First-principles data

Co3FeLa2Si4 (space group P-4m2) by DFT-r2SCAN → average volume per atom 16.4 Å³ per atom